Simulation summary

At the LAK on r²SCAN geometries level, an O atom (bonded to 3 In and 1 Zn; 3.39 Å from the defect) at interstitial H (charge -1; as a hydroxyl; nearest metals Ga at 2.5 Å, Zn at 2.6 Å, Zn at 2.7 Å, In at 2.7 Å and Zn at 2.8 Å) in InGaZnO$_4$ quenched into the amorphous state at 270 K ps⁻¹ (remark: such values missed their lab check; a learned potential made the glass; it may ionize in a larger cell; metals trap two of the electrons, and in HSE06 such forms are almost never as stable as charge +1; includes a lasting rearrangement of the glass) shows a ¹⁷O quadrupole coupling constant (C_Q) of 2.65 MHz.